Computed values

RuCo2NiAl4 (C2), Cu substituting for Ni, 1 in 4 by DFT-r2SCAN (remark: doubtful: it includes the strain energy of another functional's geometry) → substitution energy 0.94 eV
orthorhombic Hf2O (Pnnm), Se replacing O, on 1 of 8 sublattice sites by MACE-MPA-0 (machine-learned potential) → substitution energy 5.03 eV